Computed values

According to LDA+U, a nanosheet of MnAs2F12 (P-1, #2) (2 layers thick) has a cleaving energy of 0.32 J/m².